Computed values

Formula & Space group & System & Theory & Theoretical smallest direct gap [eV] & observed \\
\hline
AuCl$_{2}$Cu & R3m & at 1.5 gigapascals & DFT (PBE) & 0.305 & - \\
titanium orthosilicate (TiSiO$_{4}$) & Cmmm & - & SCAN & 1.547 & - \\
AlN$_{3}$Sc$_{2}$ & P$\bar{3}$m1 & uniaxially strained by -1.6% along [0001] & PBEsol0 & 3.641 & - \\
Ge$_{3}$Si$_{2}$Sn & P3m1 & uniaxially strained by -0.5% along [0001] & B3LYP & 1.030 & - \\
γ-In2S3 & P-3m1 & -2% biaxial strain in the (0001) plane & DFT (PBEsol) & 0.965 & unstrained In2S3 (β, tetragonal, spinel type, I41/amd): smallest direct gap 2.03 eV \\
AsBrCaMg & Pmm2 & - & GW (G0W0 from PBE) & 2.196 & - \\
Cd$_{2}$HgSeTe$_{2}$ & P3m1 & - & mBJ & 0.508 & - \\
hexagonal rubidium antimonide & P6$_{3}$/mmc & -1.2% isotropic strain within the (0001) plane & PBE0@PBE & 1.476 & Rb3Sb (cubic, Li3Bi type, Fm-3m): band gap 1.0 eV (p-type) \\